Simulation summary

the beryllium mercury zinc telluride BeHg2Zn2Te5 (R3m, No. 160) was studied in PBEsol, where its Debye temperature derived from elastic moduli equals 186.7 K.
Within HISS, LaCo2Si (R-3m) is found to have a Debye temperature derived from elastic moduli of 319.1 K.